- the reaction CH3OH* → CH3O* + H* on Ru(0001) precovered with 2.9 tmm per nm², 1.02 nm² cell, tmm: trimethylenemethane: RPBE//rev-vdW-DF2 (remark: it binds differently on the clean surface) difference in gas-referenced transition-state energy between the covered and clean surfaces (covered − clean) 1.06 eV
- reaction SiH3CH3* → CH3* + SiH3* on Ni/Si-terminated NiSi(111) precovered with 6.9 Cl per nm², 1.16 nm² surface supercell: r²SCAN+rVV10//rev-vdW-DF2 (remark: the same calculation in rev-vdW-DF2 missed its lab check on clean surfaces' barriers; the barrier may be too high, as the path starts above the reactants' lowest state; the saddle has no imaginary mode on a rigid slab; the layer rearranges into a higher form than its reference, and a lower one may exist; the clean surface was searched harder than the layer; it binds differently on the clean surface) difference in gas-referenced transition-state energy between the covered and clean surfaces (covered − clean) 0.81 eV
- dissociation of adsorbed (CH3)3CNH2 into adsorbed CH3C(CH2)(CH3)NH2 and H on Rh(111) with 1.9 preadsorbed Cp ligands per nm², 1.57 nm² surface supercell: RPBE//rev-vdW-DF2 (remark: the clean surface's cell may differ in width) difference in gas-referenced transition-state energy between the covered and clean surfaces (covered − clean) 0.59 eV
- Al(CH3)3* → Al(CH3)2* + CH3* over Al3Sc(111) terminated by Al and Sc, CH3 precoverage 8.6 nm⁻², 1.16 nm² surface supercell: rev-vdW-DF2 (remark: this method missed its lab check on clean surfaces' barriers; the barrier may be too high, as the path starts above the reactants' lowest state; it binds differently on the clean surface) difference in gas-referenced transition-state energy between the covered and clean surfaces (covered − clean) 2.25 eV
- SiH3Cl* dissociation to SiH3* + Cl* on the Si-terminated (011) surface of MnP-type RhSi, axes ordered b < a < c, with a precoverage of 12.6 Si per nm², 1.58 nm² surface supercell: r²SCAN+rVV10//rev-vdW-DF2 (remark: the same calculation in rev-vdW-DF2 missed its lab check on clean surfaces' barriers; the search may have missed a lower arrangement of the layer; it binds differently on the clean surface; the clean surface's value is doubtful) difference in gas-referenced transition-state energy between the covered and clean surfaces (covered − clean) 0.78 eV
- reaction Co(iPr-dad)2* → Co(CH3CH(CH3)NCHCNCH(CH3)CH3)(iPr-dad)* + H* on Co/Si-terminated CoSi(100) precovered with 2.6 CH3 per nm², 1.56 nm² cell, iPr-dad: 1,4-diisopropyl-1,4-diazabutadiene: r²SCAN+rVV10//rev-vdW-DF2 (remark: the same calculation in rev-vdW-DF2 missed its lab check on clean surfaces' barriers; the energy of spin polarization is rev-vdW-DF2's; the slab's lower magnetic state isn't used) difference in gas-referenced transition-state energy between the covered and clean surfaces (covered − clean) 0.39 eV
- the reaction TaCl5* → TaCl4* + Cl* on Si-terminated TaSi2(10-12) precovered with 7.9 Cl per nm², 1.53 nm² cell: rev-vdW-DF2 (remark: this method missed its lab check on clean surfaces' barriers; the layer has a lower arrangement that the search missed; the saddle has no imaginary mode on a rigid slab; the surface itself rearranges; counts from the reactant's rearranged layer; the top may be too high, as its layer is in a higher form than the reactant's; may include a further rebuilding of the surface; it binds differently on the clean surface) difference in gas-referenced transition-state energy between the covered and clean surfaces (covered − clean) 2.92 eV
- the reaction HCOOH* → COOH* + H* on Mo(321) precovered with 1.2 C6H6 per nm², 1.67 nm² cell: optB88-vdW//rev-vdW-DF2 (remark: the same calculation in rev-vdW-DF2 missed its lab check on clean surfaces' barriers; the clean surface's cell may differ in width) difference in gas-referenced transition-state energy between the covered and clean surfaces (covered − clean) -0.08 eV